{"formula": "Co2Sr2As2N", "sg": "C2/m", "xc": "r2SCAN", "remark": "With all its spins parallel, the crystal lies 88 meV per spin above this order in r2SCAN, which is far less than in the model. So its spins don't follow the model, and none of these values can be relied on", "average spin moment per Co atom including induced moments [μB]": 1.79}
{"formula": "Fe2HfCeH6", "sg": "R-3m", "xc": "r2SCAN", "Ce magnetic moment [μB]": 0.90}
{"formula": "Ca2SnS3", "sg": "P-3m1", "xc": "r2SCAN", "CBM effective mass [m0]": 0.45}
{"formula": "GaCaSi", "sg": "P-6m2", "xc": "r2SCAN", "absorption cross section per particle volume (C_abs/V) for a small sphere immersed in water, 400 to 700 nm [μm²/μm³]": 12, "absorption cross section per particle volume (C_abs/V) for a small sphere immersed in water, 700 to 1350 nm [μm²/μm³]": 11}
{"formula": "C6H20CoN2O12", "sg": "P-1", "xc": "r2SCAN+U+rVV10", "effective density of states in the valence band at 300 K [per cm³]": 2.1e+21, "spacing between the uppermost valence band and the next one of like spin [eV]": 0.09, "energy separation between the spin-up and spin-down valence-band maxima [eV]": 0.01}
{"formula": "RhHf6Sb2", "sg": "P-62m", "xc": "r2SCAN", "absorption cross section per particle volume (C_abs/V) for a small sphere immersed in water, 400 to 700 nm [μm²/μm³]": 14, "absorption cross section per particle volume (C_abs/V) for a small sphere immersed in water, 700 to 1350 nm [μm²/μm³]": 4.2}
{"formula": "ScAm(BO3)2", "sg": "R-3", "xc": "r2SCAN shifted to the HSE06 gap", "photon energy hν at the 1 per micron onset of direct absorption [eV]": 3.29, "calculated E_onset − Eg [eV]": 0.15, "photon energy hν at the 10 per micron onset of direct absorption [eV]": 5.61, "direct-transition absorption coefficient α(589 nm) [per μm]": 0.00, "photovoltaic efficiency limit of a 0.5 μm film from direct optical transitions [%]": 1.7}
{"formula": "AgNO3", "sg": "R3m", "xc": "r2SCAN", "electron effective mass mn* (density of states) [m0]": 1.2, "Nc at 300 K [per cm³]": 3.2e+19, "energy separation to the next conduction band [eV]": 3.20, "hole effective mass mh* [m0]": 2.5, "valence band DOS mass [m0]": 6.6, "effective density of states in the valence band at 300 K [per cm³]": 4.3e+20}